DFT results

Q: What does DFT-PBE give for As2Ga4PSb [I-42m, No. 121]?
A: The C33 is 94.91 GPa, the C44 is 49.24 GPa, the Voigt-Reuss-Hill Poisson ratio ν_VRH is 0.227, the empirical Vickers hardness estimate is 5.871 GPa, the polycrystalline longitudinal sound velocity is 4.741 km/s and the transverse elastic wave velocity in the polycrystal is 2.817 km/s.

Task: estimate the DFT-r2SCAN result for AsIn2Sb [I-42m, No. 121].
Answer: relative energy vs. the P-4m2 ordering with 33% heteroatomic pairs -2.780 meV atom⁻¹

Task: estimate the DFT-PBEsol result for a sheet of ZrSeTe (+1.6% uniaxial strain in its plane, at right angles to a shortest lattice vector, other dimensions held).
Answer: work function 4.96 eV

Task: estimate the GFN1-xTB (tight binding) result for CSi3 [P3m1, No. 156] (+2.4% (0001) biaxial strain).
Answer: V/N 17.0 Å3/atom

Q: What does DFT-PBEsol give for NPa [P63/mmc, No. 194] (remark: doubtful)?
A: The avg. Fermi velocity vF is 2.749 10⁵ m/s.

Task: estimate the DFT-PBEsol result for AlFe4GaO8 [F-43m, No. 216] (remark: doubtful).
Answer: D(E) averaged from about 0.4 eV below to about 0.4 eV above EF 0.472 states/eV per atom and spin polarization ratio near the Fermi energy -62.03 %

Q: What does PW91 give for Au5Bi [R32, No. 155]?
A: The V/N is 19.7 Å3/atom.

Q: What does DFT-PBEsol give for AuGaO2 [P63/mmc, No. 194]?
A: The formation energy from the elements is -1.25 eV/atom.

Q: What does DFT-r2SCAN give for a 2D sheet of GaTe (+4% in-plane uniaxial strain perpendicular to the shortest lattice vector)?
A: The hole conductivity effective mass (directional harmonic mean) is 0.358 m0.

Q: What does WC give for ZrSiO4 [R-3m] (at 2 GPa)?
A: The theoretical smallest valence-to-conduction band gap at the same k-point is 4.159 eV.

Q: What does PET-OMat-S (machine-learned potential) give for Au2BrCl [P3m1, No. 156]?
A: The V/N is 27.6 Å3/atom.

Task: estimate the rigid-ion Morse (force field) result for MgO2Zn [P3m1, No. 156] ((0001)-plane biaxial strain: +1.6%, cell clamped out of plane).
Answer: strain energy 5.714 meV atom⁻¹ and average in-plane stress (tensile positive) 4.658 GPa